First-principles data

α-cristobalite SiO₂(101) slab terminated by single silanols at a coverage of 4.9 nm⁻², reaction Mo(CO)6 → Mo(CO)5* + CO, 1.63 nm² cell by HSE06-D3(BJ)//r²SCAN+rVV10 (remark: not checked against measurements) → reaction energy (from the separated reactants to the adsorbed products) 0.14 eV, reaction energy (from the separated reactants to the separated products) 0.34 eV, desorption energy of the gaseous product 0.20 eV
amorphous Al₂O₃ with 7.2×10¹⁴ OH/cm², reaction O-H* + RuO4 → O-RuO3(OH)*, 1.11 nm² cell, gas at 10 Pa by transition-state theory on rev-vdW-DF2//r²SCAN+rVV10 (remark: this method missed its lab check on sticking probabilities; one patch of a glass that a learned potential made; the slab has a lower form) → log10 of the reverse rate constant in s⁻¹ (250 °C) 5.0
amorphous HfO2 with 6.7 OH per nm², H2O adsorbed on a full inhibitor layer of butanoic acid (bound by nPrCOOH + OH* → C4H7O2* + H2O; 5.0 per nm²), 1.19 nm² cell, gas at 10 Pa by transition-state theory on r²SCAN+rVV10 (remark: this method missed its lab check on layers' densities and losses; one patch of a glass that a learned potential made) → log10 of the equilibrium fractional coverage by the intact molecule, ignoring reactions (250 °C) -4.4
bare W(110), reaction HfCl4 → HfCl3* + Cl* at a full inhibitor layer of aniline (bound by aniline → C6H6N* + ½ H2; 2.7 per nm²), 1.48 nm² cell by r²SCAN+rVV10 (remark: not checked against measurements) → reaction energy (from the separated reactants to the adsorbed products) -1.32 eV